When a Si vacancy (V_Si) in zinc blende Si₀.₅Ge₀.₅ (ordered alloy, total magnetic moment 3 μB for q = -1 and 2 μB for q = -2) is calculated with HSE06 (remark: the spin is unsure), the mass-weighted displacement ΔQ between the charge states (-1/-2) is 3.26 amu^½ Å and the largest displacement of an atom between the charge states (-1/-2) is 0.16 Å.

We ran PBEsol on HSE06 geometries on the vacancy-B pair (V_O–B_Si) in sinoite (disilicon dinitride oxide) (charge 0, spin 1/2, about C1 symmetry, nucleus: O with 2 Si at 1.62 Å, 4.21 Å from the atom with the most spin) and found that its isotropic ¹⁷O hyperfine coupling a is -3.67 MHz, its axial ¹⁷O hyperfine coupling b (A∥ = a + 2b) is -0.84 MHz, its quadrupole coupling eQVzz/h of ¹⁷O is -5.05 MHz and its net spin on the atom (in its Voronoi cell) is 0.006 electrons.

We ran ωB97X-D3(BJ) on gaseous Ta(vinyl)F4⁺ (doublet, cation of: tetrafluoro(vinyl)tantalum) and found that its Hirshfeld charge on the Ta atom is 1.14 e, its Hirshfeld charge on the vinyl ligand is 0.40 e, its Hirshfeld charge on each F atom is -0.13 e, its Hirshfeld spin population on the Ta atom is 0.09, its Hirshfeld spin population on the vinyl ligand is 0.88 and its Hirshfeld spin population on each F atom is 0.00.

When Na at an interstitial site (Naᵢ) in alpha-germanium(II) telluride (chemical potentials referenced to the elemental phases) is calculated with r²SCAN+rVV10 with HSE06 band edges (remark: a lower state may be missing; not checked against measurements), the formation energy with Fermi level in mid gap is 0.28 eV and the most stable charge with Fermi level in mid gap is 1 e.

We ran HSE06 + Boltzmann transport with a constant mean free path on Re3B in Cmcm (r2SCAN structure, axes a < c < b) (remark: the same calculation in r2SCAN missed its lab check; so anisotropic that a polycrystal's value can lie far from the mean) and found that its ordinary weak-field Hall coefficient at 295 K (negative if electron-like) (field along a) is -2.43 ×10⁻¹⁰ m³/C, its ordinary weak-field Hall coefficient at 295 K (negative if electron-like) (field along b) is 0.124 ×10⁻¹⁰ m³/C, its ordinary weak-field Hall coefficient at 295 K (negative if electron-like) (field along c) is -1.54 ×10⁻¹⁰ m³/C and its ordinary weak-field Hall coefficient at 295 K (negative if electron-like) (averaged over directions) is -1.28 ×10⁻¹⁰ m³/C.

We ran HSE06 on a Si dangling bond (backed by three Si) near the interface of HfO2/SiO2 on Si(001) (model 2) (0.6 Å into the Si from interface 4, the lower (001) face of Si against SiO2, Fermi level at the VBM of Si, against H2 molecules) (remark: one site in one model; not checked against measurements) and found that its formation energy from the H-passivated site (charge +1) is 1.27 eV, its formation energy from the H-passivated site (charge 0) is 1.16 eV and its formation energy from the H-passivated site (charge -1) is 1.99 eV.

We ran r²SCAN+rVV10//rev-vdW-DF2 on NH₃ on the (0001) surface of cobalt (remark: the same calculation in rev-vdW-DF2 missed its lab check on binding energies) and found that its harmonic free energy of adsorption at 10 Pa (200 °C) is 0.16 eV, its harmonic free energy of adsorption at 10 Pa (300 °C) is 0.38 eV and its harmonic free energy of adsorption at 10 Pa (400 °C) is 0.60 eV.

When a Ni-for-Ti substitution (Ni_Ti) in osbornite (titanium(III) nitride) is calculated with RPBE (remark: not checked against measurements), the relaxation volume is 1.2 Å³, the slope of the formation energy with tensile biaxial strain in the (001) plane is -30 meV/% and the slope of the formation energy with tensile strain under uniaxial stress along [100] is -12 meV/%.

We ran rev-vdW-DF2//r²SCAN+rVV10 on the reaction GaH(g) + H* → GaH2* (insertion in a surface bond) at a surface In atom on hydrogen-covered InN(0001) (0.75 ML H coverage, 1.30 nm² surface cell) (remark: not checked against measurements) and found that its adsorption energy before reaction (negative if bound) is -2.17 eV and its reaction energy (from the separated reactants to the product) is -1.29 eV.

We ran LC-ωPBE + transition-state theory with a kT/h prefactor on an As dangling bond backed by one As atom, one Ga atom and one In atom near the Al₂O₃ interface with the As-terminated (001) face of In₀.₅Ga₀.₅As (1.4 Å into the In0.5Ga0.5As from interface 2, the lower As-terminated (001) face of In0.5Ga0.5As against Al2O3, total charge 0, reaction: As• + NH3 → As-NH2 + H) (remark: one path at one site in one model; the bonds that change differ from those named; the released atom ends up bonded, not free; the products have a lower arrangement; not checked against measurements) and found that its log10 of the zero-point-corrected reverse rate per second (at 125 °C) is 6.7 and its log10 of the zero-point-corrected reverse rate per second (at 400 °C) is 9.4.

When the (-401) twin boundary in β-Ga2O3 is calculated with PBEsol (remark: not checked against measurements), the work of separation is 0.96 J/m².

When the initial uptake of bis(ethylbenzene)molybdenum after the inhibitor aniline (100 Pa; a layer with a one-molecule gap in each cell wherever it stays) on bare Mo(110) versus amorphous SiO2 with 4.1 OH per nm² (precursor at 10 Pa) is calculated with transition-state theory on optB88-vdW//r²SCAN+rVV10 (no better than guessing on published processes) (remark: r2SCAN+rVV10 missed its lab check on sticking probabilities; first steps on ideal surfaces, not a film's selectivity; one patch of a glass that a learned potential made; the limits are for a further step that takes 1 s or no time; the slab has a lower form; this approach missed its lab check on selectivity; uptake on Mo(110) may be too high; uptake on SiO2 is rough), the lower limit of log10 of the uptake rate on Mo(110) over that on SiO2 (150 °C) is 0.0, the lower limit of log10 of the uptake rate on Mo(110) over that on SiO2 (250 °C) is 2.0, the lower limit of log10 of the uptake rate on Mo(110) over that on SiO2 (350 °C) is 2.6, the upper limit of log10 of the uptake rate on Mo(110) over that on SiO2 (150 °C) is 3.2, the upper limit of log10 of the uptake rate on Mo(110) over that on SiO2 (250 °C) is 6.3 and the upper limit of log10 of the uptake rate on Mo(110) over that on SiO2 (350 °C) is 8.4.

When CN adlayer/β-Mo₂N(001) (Mo/N-terminated) (supercell area of 1.08 nm²) is calculated with rev-vdW-DF2, the work function (5.6 per nm²) is 5.71 eV, the mean Bader charge per adsorbate (5.6 per nm²) is -0.96 e, the work function (7.4 per nm²) is 6.51 eV, the mean Bader charge per adsorbate (7.4 per nm²) is -0.80 e, the work function (8.3 per nm²) is 7.73 eV and the mean Bader charge per adsorbate (8.3 per nm²) is -0.85 e.

We ran rev-vdW-DF2 on Ti(CH3CH(CH3)O)3(CH3C(CH3)O) adsorbed on Si/Ti-terminated C54-TiSi2(131) (axes a < b < c) and found that its longest C-O bond length within the adsorbate is 1.48 Å.

When the reaction [C2H3O2]* + RuCpEt(CO)2 → [C2H3O2]Ru(C5H5)Et(CO)* + CO (RuCpEt(CO)2 = dicarbonyl(cyclopentadienyl)(ethyl)ruthenium) at a full inhibitor layer of acetic acid (bound by AcOH + OH* → C2H3O2* + H2O; 0.7 per nm²) on methylated amorphous SiO2 (a model of SiOCH), with 2.8 Si-CH3 and 1.4 OH per nm² (1.45 nm² cell) is calculated with HSE06-D3(BJ)//r²SCAN+rVV10 (remark: not checked against measurements; one patch of a glass that a learned potential made; the slab may have a lower form), the reaction energy (from the separated reactants to the adsorbed products) is 1.24 eV and the reaction energy (from the separated reactants to the separated products) is 1.49 eV.

When atomic Br adsorbed on amorphous Al2O3 with 7.2 OH per nm² (coverage 0.90 per nm²) is calculated with ωB97M-V//r²SCAN+rVV10 (remark: not checked against measurements; one small patch, and a learned potential made the glass; the surface is metastable, as it has a lower form), the adsorption energy (negative if bound) is -0.69 eV and the adsorption energy (against half a free Br2 molecule) is 0.33 eV.

We ran r²SCAN-D4//ωB97X-D3(BJ) on the vapor-phase reaction of allyl(cyclopentadienyl)nickel with AlH(CH₃)₂ yielding cyclopentadienylnickel hydride and Al(CH₂CHCH₂)(CH₃)₂ (remark: not checked against measurements) and found that its reaction enthalpy at 298 K is 114.0 kJ/mol.

We ran DD-r²SCAN on a Ni-for-Ge substitution (Ni_Ge) in rutile germanium(IV) oxide in P4₂/mnm, #136 (lowest-energy structure taken separately for each charge) (remark: not checked against measurements) and found that its transition level above valence band (0/-1) is 1.60 eV, its pressure coefficient of the transition level's height above the valence band (0/-1) is 28 meV/GPa and its pressure coefficient of the transition level's depth below the conduction band (0/-1) is 24 meV/GPa.

When rutile TiO2 with 1 Mg for Ti and 2 F for O in 16 formula units (lowest arrangement found, stress-free, space group C2/m) is calculated with DD-PBE0 on r²SCAN+rVV10 geometries (remark: not checked against measurements), the computed band gap is 3.26 eV.

When a single gas-phase pair of neutral Si and Sc atoms (lowest state identified, atoms colliding head-on, vs. initial relative kinetic energy) is calculated with scalar-relativistic LDA (remark: not checked against measurements), the distance of closest approach (at 1 eV) is 1.682 Å, the distance of closest approach (at 3 eV) is 1.592 Å, the distance of closest approach (at 10 eV) is 1.400 Å, the distance of closest approach (at 30 eV) is 1.182 Å, the distance of closest approach (at 100 eV) is 0.930 Å and the distance of closest approach (at 300 eV) is 0.664 Å.

We ran ωB97M-V/SMD//B3LYP-D4 on the intermediate in the aqueous cleavage of the Si-O bond of Si(CH3)3-OSi(OH)3 (a cluster model of a silylated oxide or low-k film) by acetic acid (3 further explicit waters, etchant at 1 mol/L, associative path; at this point: adduct) and found that its Si-O Wiberg bond order (bond to the leaving group) is 0.39, its intrinsic atomic orbital charge on the central Si is 1.48 e and its intrinsic atomic orbital charge on the leaving O is -0.99 e.

We ran transition-state theory with Eckart tunneling on CCSD(T)//ωB97X-D3(BJ) on the gas-phase reaction RhH(CO)₄ + HI → RhI(CO)₄ + H₂ (remark: the same calculation in ωB97M-V missed its lab check on rates; its basis overbinds saddles with such heavy atoms, so the barrier is probably too low) and found that its log10 of the rate constant in cm³ molecule⁻¹ s⁻¹ (100 °C, high-pressure limit) is -29.4, its log10 of the rate constant in cm³ molecule⁻¹ s⁻¹ (200 °C, high-pressure limit) is -25.8, its log10 of the rate constant in cm³ molecule⁻¹ s⁻¹ (300 °C, high-pressure limit) is -23.5 and its log10 of the rate constant in cm³ molecule⁻¹ s⁻¹ (400 °C, high-pressure limit) is -21.8.

We ran B2GP-PLYP-D3(BJ)//ωB97X-D3(BJ) on gaseous IrOF3 (name: trifluorooxoiridium) and found that its electronic energy of the triplet relative to the singlet is 0.36 eV.

We ran scalar-relativistic CCSD(T) on a single gas-phase pair of neutral Ne and In atoms (lowest state identified, atoms colliding head-on, vs. initial relative kinetic energy) (remark: not checked against measurements) and found that its distance of closest approach (at 1000 eV) is 0.4958 Å and its distance of closest approach (at 3000 eV) is 0.3259 Å.

We ran r²SCAN on a Ga DB backed by three N atoms near the GaN(0001)/HfO₂ interface (depth 0.7 Å in the GaN, Ga-polar (0001) face against HfO₂, interface 1) (remark: one site in one model; the same calculation in HSE06 failed its lab check on Si and SiC) and found that its transition level above valence band of GaN (+1/0) is 2.18 eV.

We ran r²SCAN on an O atom (bonded to 4 In; 3.03 Å from the defect) at an O vacancy (charge 0; the missing O was bonded to 2 In and 1 Ga; nearest metals Ga at 1.8 Å, In at 1.8 Å, In at 2.7 Å, Ga at 2.9 Å and Zn at 3.3 Å) in low-density amorphous InGaZnO₄ (5.53 g/cm³) (remark: such values missed their lab check; a learned potential made the glass) and found that its quadrupole coupling C_Q of ¹⁷O is -2.10 MHz and its field-gradient asymmetry η is 0.53.

When the aqueous-phase silicon–carbon bond oxidation of Si(OSiH₃)₃-CH₃ (a model cluster for a low-dielectric-constant organosilicate) with H₂SO₅ as the oxidant (stepwise oxidation by 1 molar preassociated etchant with 3 added explicit waters) is calculated with ωB97M-V/SMD//B3LYP-D4 (remark: this method missed its lab check; probably too high, as this functional overestimates saddles with a long O-O bond), the Gibbs energy of the second transition state relative to the separated reactants (C-O forms, Si-C breaks, O-O breaks and H transfer, 25 °C) is 173.3 kJ/mol.

We ran harmonic transition-state theory on RPBE//rev-vdW-DF2 on the surface reaction BHCl₂_ads → BHCl_ads + Cl_ads on single-crystal Mo(111) (remark: a reactant or product has no intact minimum; further bonds break past the saddle) and found that its log10 of the forward rate constant in s⁻¹ (200 °C) is 12.2, its log10 of the forward rate constant in s⁻¹ (300 °C) is 12.4, its log10 of the forward rate constant in s⁻¹ (400 °C) is 12.5 and its log10 of the reaction probability per collision from the gas (300 °C) is 0.0.

When CH3C(CH)O adsorbed on Ru(0001) is calculated with r²SCAN+rVV10//rev-vdW-DF2 (remark: the same calculation in rev-vdW-DF2 missed its lab check), the formation energy (against CH4(g), H2O(g) and H2(g)) is 2.29 eV.

We ran B2GP-PLYP-D3(BJ)//ωB97X-D3(BJ) on the gas-phase electron-impact dissociative ionization AlH₃(AsH₃) + e⁻ → H⁺ + AlH₂(AsH₃) + 2e⁻ (remark: not checked against measurements) and found that its thermochemical threshold energy at 0 K is 17.11 eV.

When m-Hf₀.₅Zr₀.₅O₂ (space group P21/c) with substitutional Y at 6.25% and Ga at 6.25% of cation sites plus charge-compensating vacancies at 3.12% of O sites (unstressed, disorder represented by a single Hf₁₄Zr₁₄Y₂Ga₂O₆₂ quasirandom cell) is calculated with r²SCAN+rVV10, the effective coordination number of Ga is 4.8, the mean bond length of Ga is 1.972 Å, the effective coordination number of O is 3.3 and the mean bond length of O is 2.124 Å.

We ran r²SCAN-D4//ωB97X-D3(BJ) on the reactant complex of the gas-phase reaction HfCpCl3 + Si(NH2)4 → Hf(NH2)Cl3 + Si(NH2)3(cyclo[CHCHCHCHCH]) (singlet; second reactant: a molecular model of an amino group; surface modeled: silicon nitride) (remark: not checked against measurements) and found that its enthalpy at 298 K relative to the separated reactants is -58.8 kJ/mol.